Simulation summary

PBEsol predicts that a sheet of WPtSe4 has a work function Φ of 4.86 eV.
PBEsol gives a two-dimensional crystal of PdTa2Te5 (remark: doubtful) a work function Φ of 4.60 eV.
PBEsol gives a two-dimensional crystal of Hf2ZrTaSe8 (-1% uniaxial strain in its plane, at right angles to a shortest lattice vector) a work function Φ of 5.06 eV.
PBEsol predicts that a sheet of SnGeSc4Te8 (remark: doubtful) has a work function Φ of 4.91 eV.
PBEsol gives a two-dimensional crystal of ZrHfSe2Te2 a work function Φ of 4.89 eV.
optB88-vdW gives a two-dimensional crystal of WTiSe4 a work function Φ of 5.69 eV.
PBE predicts that a two-dimensional crystal of ordered W0.5Mo0.5O3 (-1.5% biaxial strain in its plane) (remark: doubtful) has a work function Φ of 7.89 eV.
PBE gives a two-dimensional crystal of NbWS2Se2 (-0.75% biaxial strain in its plane) (remark: doubtful) a work function Φ of 5.33 eV.